Simulation summary

## KCoP3O9 in P-6c2, hexagonal
r2SCAN+U results
remark: has imaginary modes
most imaginary phonon frequency: -38 cm-1
highest phonon frequency: 1346 cm-1

## In2SnSe4 in C2/m, monoclinic
r2SCAN+rVV10 results
remark: has imaginary modes
most imaginary phonon frequency: -23 cm-1

## CsVOF4 (cesium oxotetrafluorovanadate(V)) in Pnma, orthorhombic
r2SCAN results
remark: has imaginary modes
most imaginary phonon frequency: -32 cm-1
highest phonon frequency: 1086 cm-1
highest longitudinal phonon frequency at gamma: 1086 cm-1

## Sr2CoSbO6 in C2/m, monoclinic
r2SCAN+U results
remark: has imaginary modes
most imaginary phonon frequency: -35 cm-1
highest phonon frequency: 762 cm-1

## La3BiSn4O14 in R-3m, rhombohedral
r2SCAN results
remark: has imaginary modes
most imaginary phonon frequency: -66 cm-1
highest phonon frequency: 711 cm-1

## CaC2 in I4/mmm
r2SCAN results
remark: has imaginary modes
most imaginary phonon frequency: -17 cm-1
highest phonon frequency: 1917 cm-1

## La3Al2MoO9 in P-3m1
r2SCAN+U results
remark: has imaginary modes
most imaginary phonon frequency: -197 cm-1
highest phonon frequency: 829 cm-1

## CaSnVO5 in C2/c, monoclinic
r2SCAN+U results
remark: has imaginary modes
most imaginary phonon frequency: -51 cm-1
highest phonon frequency: 840 cm-1
highest longitudinal phonon frequency at gamma: 828 cm-1

## Ba2Cu2S3 in C2/m
r2SCAN+rVV10 results
remark: has imaginary modes
most imaginary phonon frequency: -16 cm-1
highest phonon frequency: 330 cm-1
highest longitudinal phonon frequency at gamma: 329 cm-1

## BaPdF6 (barium hexafluoropalladate) in R-3m, rhombohedral
r2SCAN results
remark: has imaginary modes
most imaginary phonon frequency: -50 cm-1
highest phonon frequency: 642 cm-1
highest longitudinal phonon frequency at gamma: 636 cm-1

## AgVF6 in P42/mcm, tetragonal
r2SCAN results
remark: has imaginary modes
most imaginary phonon frequency: -50 cm-1
highest phonon frequency: 738 cm-1
highest longitudinal phonon frequency at gamma: 730 cm-1

## La2GeRuO8 in C2
r2SCAN results
remark: has imaginary modes
most imaginary phonon frequency: -82 cm-1
highest phonon frequency: 797 cm-1
highest longitudinal phonon frequency at gamma: 795 cm-1

## K2FeF5·H2O in C2/c, monoclinic
r2SCAN+U results
remark: has imaginary modes
most imaginary phonon frequency: -30 cm-1
highest phonon frequency: 3350 cm-1
highest longitudinal phonon frequency at gamma: 3350 cm-1

## Ta2O3(SeO4)2 in R-3m
r2SCAN+rVV10 results
remark: has imaginary modes
most imaginary phonon frequency: -66 cm-1
highest phonon frequency: 1085 cm-1
highest longitudinal phonon frequency at gamma: 1085 cm-1

## MgV4O8 in C2
r2SCAN+U results
remark: has imaginary modes
most imaginary phonon frequency: -137 cm-1
highest phonon frequency: 721 cm-1
highest longitudinal phonon frequency at gamma: 721 cm-1

## SrMoO4 (strontium molybdate) in C2/m, monoclinic
r2SCAN results
remark: has imaginary modes
most imaginary phonon frequency: -40 cm-1
highest phonon frequency: 978 cm-1
highest longitudinal phonon frequency at gamma: 978 cm-1

## SrTe3S6 in Cmc21, orthorhombic
r2SCAN+rVV10 results
remark: has imaginary modes
most imaginary phonon frequency: -24 cm-1
highest phonon frequency: 355 cm-1
highest longitudinal phonon frequency at gamma: 355 cm-1

## Sr2CaWO6 in Fm-3m
r2SCAN results
remark: has imaginary modes
most imaginary phonon frequency: -184 cm-1
highest phonon frequency: 885 cm-1

## BaLaCuTeS2 in Cmcm, orthorhombic
r2SCAN+rVV10 results
remark: has imaginary modes
most imaginary phonon frequency: -22 cm-1
highest phonon frequency: 279 cm-1
highest longitudinal phonon frequency at gamma: 279 cm-1

## FeAuO3 in C2/m, monoclinic
r2SCAN+U results
remark: has imaginary modes
most imaginary phonon frequency: -62 cm-1
highest phonon frequency: 747 cm-1

## BaSF6 in C2, monoclinic
r2SCAN results
remark: has imaginary modes
most imaginary phonon frequency: -60 cm-1
highest phonon frequency: 804 cm-1
highest longitudinal phonon frequency at gamma: 804 cm-1

## K2BaMnV2O8 in P-3m1, trigonal
r2SCAN+U results
remark: has imaginary modes
most imaginary phonon frequency: -36 cm-1
highest phonon frequency: 961 cm-1
highest longitudinal phonon frequency at gamma: 955 cm-1

## FeOCl-type zirconium nitride iodide
r2SCAN+rVV10 results
remark: has imaginary modes
most imaginary phonon frequency: -9 cm-1
highest phonon frequency: 758 cm-1
highest longitudinal phonon frequency at gamma: 670 cm-1

## LaO(NO3) (lanthanum oxynitrate) in Pmmn, orthorhombic
r2SCAN results
remark: has imaginary modes
most imaginary phonon frequency: -74 cm-1
highest phonon frequency: 1598 cm-1
highest longitudinal phonon frequency at gamma: 1598 cm-1